Calculated properties

Crystal, Space group, Case, Functional, Remark, Result
WGeSiO6, P2, at 3 GPa, rev-vdW-DF2, -, lattice constant a 5.310 Å; lattice constant b 4.586 Å; lattice constant c 5.796 Å; density 4.622 g/cm³; mean distance to the nearest neighbour 1.687 Å; shortest distance from W to its first shell of neighbours 1.751 Å
ThB6, Pm-3m, -1.6% biaxial strain in the (001) plane, MACE-MPA-0 (machine-learned potential), -, "energy relative to the unstrained cell 8.043 meV/atom; mean in-plane stress, positive in tension -8.497 GPa"
Au4In3Sn, Pmm2, -3.6% uniaxial strain along [001], r²SCAN+rVV10, doubtful, energy relative to the unstrained cell 5.179 meV/atom
monoclinic CuMgHBr2, "P2/m, No. 10", -, GGA-PBEsol, -, volume 19.4 Å³ per atom
orthorhombic NbMo3S8, "Imm2, No. 44", -1.6% [100] uniaxial strain, PBE+D3(BJ), -, "energy relative to the unstrained cell 3.205 meV/atom; uniaxial stress, positive in tension -3.489 GPa"
BaSb2Te4, -, sheet, GGA-PBEsol, -, electron affinity 4.56 eV
tetragonal ordered GeS0.25Se0.75, "P4/mmm, No. 123", -, r²SCAN, -, volume 21.5 Å³ per atom
tetragonal FeIr2Ni, "P4/mmm, No. 123", -, vdW-DF-C09, not the ground state, calculated band gap 0.00 eV
rhombohedral ordered CsI0.5Br0.5, "R-3m, No. 166", -, r²SCAN, -, lowest optical phonon at the zone centre (negative if imaginary) 45.87 cm⁻¹; mean electronic relative permittivity 2.550
TiGe2O6, C222, -, MACE-MPA-0 (machine-learned potential), -, lowest optical phonon at the zone centre (negative if imaginary) -74.90 cm⁻¹
SnP2S6, -, "nanosheet, biaxial in-plane strain ε = +1%", GGA-PBE, -, electron affinity 5.05 eV
hexagonal AlBN2, "P-6m2, No. 187", under 2 GPa pressure, GW (G0W0 from PBEsol), -, calculated band gap 3.60 eV